crystal  space group  case  experimental value  theory  remark  vacuum work function [eV]
Hf2O (hafnium oxide)  -  (001) film, ca. 8 Å thick, outermost hafnium exchanged for titanium  -  HSE06  -  3.29
intermetallic V3Cr2  I4/mmm  (001) surface, 14.5 Å thick layer  -  optB86b-vdW  -  4.17
intermetallic TaRuCoZn  F-43m  (110) surface, 16.9 Å thick layer  -  LDA  -  4.91
Zr3VTe8 (zirconium vanadium telluride)  R-3m  sheet, 2 layers thick  -  r2SCAN+D3(BJ)  -  5.28
Zr4NS  I4_1md  (110) surface, 8.4 Å thick layer  -  HSE06  -  3.02
Ag2V3S6Se  P-62m  (10-10) surface, 14.1 Å film  -  r2SCAN  -  4.81
intermetallic Mn3Ni  P6_3/mmc  (10-10) surface, 4.3 Å thick layer  -  LDA  -  4.87
intermetallic YPd2Sn  -  (110) film, ca. 7 Å thick  -  LDA  -  3.87
NbRuP (niobium ruthenium phosphide)  Pnma  (001) surface, 14.3 Å thick layer  -  PBEsol  -  4.06
Ti5In2Sb (titanium indium antimonide)  I4/mmm  (100) surface, 8.3 Å thick layer  -  PBEsol  -  4.14
intermetallic TiIrPdCu  F-43m  (110) surface, 4.3 Å thick layer  -  rev-vdW-DF2  doubtful: the cells may differ in a second way, such as a distortion that only some of them made, so their differences needn't come from the stated change  4.84
intermetallic CrMnAl2  P4mm  (110) surface, 8.2 Å thick layer  -  vdW-DF2  -  4.72
TaNb2Si6 (tantalum niobium silicide)  C222  (001) surface, 6.6 Å thick layer  -  WC  -  3.99
intermetallic Y5Ru4Ni  P4/mmm  (101) surface, 13.2 Å thick layer  -  vdW-DF3-opt2  -  3.47
Sn2Si7C  R3m  (11-20) surface, 5.8 Å thick layer  -  HSE06  -  4.83
BaZrIr  P4/nmm  (100) surface, 9.3 Å film  -  HSE06  -  2.58
La6PSb5  C2/m  (010) surface, 20.3 Å film  -  PBEsol  -  3.81
YPtP (yttrium platinum phosphide)  P-6m2  (11-20) surface, 6.1 Å thick layer  -  r2SCAN  -  4.04
CaIr2GaSi (calcium iridium gallium silicide)  P4/nmm  (100) surface, 4.1 Å thick layer  -  r2SCAN+SOC  -  3.87
YPd7Si2 (yttrium palladium silicide)  I4/mmm  (100) surface, 8.0 Å thick layer  -  PBEsol  -  4.46
intermetallic WPt2Cu  P4/mmm  (110) surface, 7.8 Å thick layer  -  r2SCAN  -  5.01
Au  Im-3m  (311) surface, 3.4 Å film  Au (Fm-3m): work function 5.1 eV (approximate value)  HSE06  -  5.12
intermetallic FeRh2Al3  P4/mmm  (110) surface, 4.1 Å thick layer  -  PBEsol  -  4.70
intermetallic Sr2RhZn  R3m  (11-20) surface, 8.6 Å thick layer  -  r2SCAN+D3(BJ)  -  2.69
intermetallic SrAu2Al2  P4/nmm  (100) surface, 8.9 Å thick layer  -  r2SCAN  -  3.71
Fe5As  Cmmm  (010) surface, 17.8 Å film  -  HSE12s  doubtful  4.40
Sc5Sb4Se  Immm  (010) surface, 8.6 Å thick layer  -  LDA  -  4.18
Mo2Sb3 (molybdenum antimonide)  C2/m  (100) surface, 11.8 Å thick layer  -  r2SCAN+SOC  -  4.90
intermetallic La6AgIn5  -  (010) film, approx. thickness: 8 Å, orientation: {110} (parent cubic basis), substitution: Al for outermost In  -  r2SCAN  -  3.37
IrAgGe2 (iridium silver germanide)  Pmn2_1  (100) surface, 5.5 Å thick layer  -  r2SCAN  -  4.39
Y3Si (yttrium silicide)  Pnma  (010) surface, 9.0 Å thick layer  -  PBEsol  -  2.97
Sn3S4Se2  -  As atom occupying a Se lattice site in a sheet, 25% As substitution  -  HSE06  doubtful  6.41